Simulation summary

According to r²SCAN+SOC, Cu_{Au} in AuLaSi3Y (Fmmm, orthorhombic) (1 in 4) (remark: doubtful: it includes the strain energy of another functional's geometry) has a ΔE_sub of 0.60 eV.
At the N12 level, Y_{Sc} in Ge2Ni2Sc (I4/mmm, tetragonal) (1 in 5) (remark: doubtful: it includes the strain energy of another functional's geometry) shows a ΔE_sub of -0.49 eV.
According to WC, Pd_{Ni} (3-fold site) in Ge4NbNi3Ti4 (Pm, monoclinic) (1 in 6) (remark: doubtful: it includes the strain energy of another functional's geometry) has a ΔE_sub of -0.21 eV.
At the r²SCAN+D3(BJ)-ATM level, vanadium at the Al position in AlCTi2 MAX phase (1 in 8) shows a ΔE_sub of 1.72 eV.
According to DFT (LDA), Rb substituting for K (site 1 of 2) in α-KTe (1 in 18) (remark: doubtful: it includes the strain energy of another functional's geometry) has a ΔE_sub of 0.00 eV.
According to DFT (r2SCAN), Sn_{Ti} in B2 RuTi (1 in 16) has a ΔE_sub of 0.97 eV.
According to hybrid DFT (HSE06), Ge substituting for In in InGa3 (P4mm) (1 in 8) (remark: doubtful) has a ΔE_sub of 0.50 eV.
At the hybrid DFT (HSE06) level, Zn_{Ga} (site 3 of 4) in As6Ga4In3P (Cm, monoclinic) (1 in 12) (remark: doubtful: it includes the strain energy of another functional's geometry) shows a ΔE_sub of 0.95 eV.
According to DFT (r2SCAN), Na substituting for Mg (site 1 of 2) in β-MgMoO4 (C2/m) (1 in 8) has a ΔE_sub of 4.59 eV.
At the hybrid DFT (HSE06) level, Zr_{Ca} in CaCu2O3 (Pmmn, orthorhombic) (1 in 8) (remark: doubtful: it includes the strain energy of another functional's geometry) shows a ΔE_sub of -3.34 eV.
At the hybrid DFT (HSE06) level, Pt_{Rh} in GaHfRh2 (I4/mmm, tetragonal) (1 in 16) shows a ΔE_sub of 0.18 eV.
At the r²SCAN+SOC level, S_{Se} (site 1 of 4) in Ga2Se6Zn3 (R3, rhombohedral) (1 in 18) (remark: doubtful: it includes the strain energy of another functional's geometry) shows a ΔE_sub of -0.27 eV.
According to r²SCAN+SOC, Ge_{Ga} in Ga2Hf6Ru (P-62m, hexagonal) (1 in 6) has a ΔE_sub of -0.57 eV.
According to MACE-MPA-0 (machine-learned potential), O_{N} (site 3 of 4) in CHf2N (Pmm2, orthorhombic) (1 in 8) has a ΔE_sub of -1.41 eV.
At the DFT (PBEsol) level, Au_{Ge} in CaIrO3-type GeMgO3 (1 in 6) shows a ΔE_sub of 6.15 eV.
According to hybrid DFT (HSE06), Sb_{Si} in GeRh2SiSr (Cmme, orthorhombic) (1 in 6) has a ΔE_sub of 0.57 eV.
According to hybrid DFT (HSE06), Zr_{Nb} in GeNb2 (I4/mcm, tetragonal) (1 in 16) has a ΔE_sub of -0.46 eV.
According to r²SCAN+SOC, vanadium at the Nb position in N2NbY (P6_3/mmc, hexagonal) (1 in 8) (remark: doubtful: it includes the strain energy of another functional's geometry) has a ΔE_sub of 1.22 eV.
According to DFT (PBEsol), Ga_{Sn} in ordered HfSn0.5Ge0.5O4 (Pm, monoclinic) (1 in 4) has a ΔE_sub of 1.41 eV.
At the hybrid DFT (HSE06) level, Ti substituting for Zr (next to 2 Nb and 6 Rh) in Zr6NbRh5 (C2/m) (1 in 12) (remark: doubtful: it includes the strain energy of another functional's geometry) shows a ΔE_sub of 0.09 eV.
According to DFT (PBEsol), Cd_{In} in InNi3 (P6_3/mmc, hexagonal) (1 in 6) has a ΔE_sub of 0.81 eV.
At the r²SCAN+rVV10 level, vanadium at the Nb position in FeNbNi2 (I4/mmm, tetragonal) (1 in 9) (remark: doubtful: it includes the strain energy of another functional's geometry) shows a ΔE_sub of -0.07 eV.
At the DFT (r2SCAN) level, Nb_{Mo} (14-fold site) in CrMo3 (P4/mmm, tetragonal) (1 in 24) shows a ΔE_sub of -0.31 eV.
At the SevenNet-0 (machine-learned potential) level, O_{Se} (site 3 of 4) in 4H-NbSe2 (P-6m2, hexagonal) (1 in 24) (remark: doubtful: it includes the strain energy of another functional's geometry) shows a ΔE_sub of -2.06 eV.
At the PET-MAD-S 1.6+D3(BJ) (machine-learned potential) level, Br_{Se} (6-fold site) in Sc2Se3 (R-3m, rhombohedral) (1 in 21) shows a ΔE_sub of 0.37 eV.
According to hybrid DFT (HSE06), Zr_{Hf} (site 3 of 3) in ordered Hf0.75Ti0.25O2 (Pm, monoclinic) (1 in 12) (remark: doubtful: two programs disagree under PBEsol) has a ΔE_sub of 0.05 eV.
According to r²SCAN+D3(BJ), Sn_{In} (site 1 of 5) in Al2In5Sb7 (Cm, monoclinic) (1 in 15) (remark: doubtful) has a ΔE_sub of 1.03 eV.
According to MACE-MPA-0+D3(BJ) (machine-learned potential), S_{O} (site 4 of 4) in O8ScTa2Y (C2, monoclinic) (1 in 16) has a ΔE_sub of 4.24 eV.
According to hybrid DFT (HSE06), Te_{S} (next to 2 Nb and 1 Ta) in a sheet of HfNb2S8Ta (1 in 24) (remark: doubtful: it includes the strain energy of another functional's geometry) has a ΔE_sub of 0.95 eV.
According to SOGGA, Cs substituting for Rb in RbNaMg2P2 (P4mm) (1 in 8) (remark: doubtful: it includes the strain energy of another functional's geometry) has a ΔE_sub of 0.05 eV.
At the SevenNet-0 (machine-learned potential) level, Cd substituting for Cu in SrPt2CuGa (I-4m2) (1 in 5) shows a ΔE_sub of -0.20 eV.
At the optB88-vdW level, Se substituting for Sb in K2Pb2AsSb (P3m1) (1 in 4) (remark: doubtful) shows a ΔE_sub of -0.70 eV.